Calculated properties

Compound & Case & Functional & Remark & Electrostatic potential offset of layer 5 relative to layer 4 (averaged over each layer's atoms, layers labelled from the bottom) [mV] & Electron transfer into layer 5 from the underlying layer 4 [×10¹² cm⁻²] \\
\hline
5-layer stack of H-MoTe2 in AbA CaC AbA BcB CaC stacking & stacking written from the bottom layer up, anion sites capitalized & r²SCAN+rVV10 & not checked against measurements & -57.9 & 1.64 \\